Task: estimate the DFT-r2SCAN result for a (010)-oriented slab of BaSr2FeO5 (~12 Å thick, indexed on the ordered crystal's axes, outermost O replaced by S) (remark: doubtful).
Answer: DOS near EF (about ±0.2 eV) 0.122 states/eV per atom and spin polarization near EF -4.06 %

Q: What does DFT-PBEsol give for the (11-20) face of Au2AgCuIn (R3m, #160) (thickness t = 8.9 Å) (remark: doubtful)?
A: The DOS near EF (about ±0.2 eV) is 0.323 states/eV per atom.

Q: What does optPBE-vdW give for a (11-20)-oriented slab of In2CoNiSb2 (~9 Å thick ({110} of the parent cubic lattice))?
A: The DOS near EF (about ±0.2 eV) is 0.624 states/eV per atom.

Task: estimate the MS-PBEl result for Ni2In2Bi (P3m1, #156).
Answer: DOS near EF (about ±0.2 eV) 0.481 states/eV per atom

Q: What does r2SCAN+SOC give for Ta3Mo (Imma, #74)?
A: The DOS near EF (about ±0.2 eV) is 1.004 states/eV per atom.

Q: What does DFT-HSE06 give for TiNiSi2 (P4/nmm, #129)?
A: The DOS near EF (about ±0.2 eV) is 0.483 states/eV per atom.

Q: What does BEEF-vdW give for the (110) face of TiRuFeAl (F-43m, #216) (thickness t = 6.3 Å)?
A: The DOS near EF (about ±0.2 eV) is 0.903 states/eV per atom, the spin polarization near EF is -34.91 % and the maximum local spin moment is 1.868 μB.

Task: estimate the HISS result for the (10-10) face of Bi2AsSe (R-3m, #166) (thickness t = 10.6 Å).
Answer: DOS near EF (about ±0.2 eV) 0.212 states/eV per atom

Task: estimate the DFT-r2SCAN result for the (001) surface of Mg5In6Al (Immm) (13.6 Å film).
Answer: DOS near EF (about ±0.2 eV) 0.418 states/eV per atom

Q: What does MGGAC give for the (100) face of Au5Ag2Al (Pbam, #55) (thickness t = 11.2 Å) (remark: doubtful)?
A: The DOS near EF (about ±0.2 eV) is 0.254 states/eV per atom.

Q: What does r2SCAN+SOC give for the (100) face of ScRuPtSn (I-4m2, #119) (thickness t = 4.3 Å)?
A: The DOS near EF (about ±0.2 eV) is 0.342 states/eV per atom.

Q: What does HISS give for a (110)-oriented slab of MoNi2Zn (approximately 7 Å thick, with Ti on the outermost Mo sites)?
A: The DOS near EF (about ±0.2 eV) is 0.491 states/eV per atom.